At the HSE06 hybrid DFT level, Pt_Rh (site 2 of 2) in RhSi3As2 (space group P1, No. 1) (sublattice concentration 1/6) shows a substitutional energy of 0.6 eV.